With mBEEF, we obtain for monoclinic Al6AsSb5 [C2] (remark: doubtful) an electron effective mass m* of 0.27 m_0.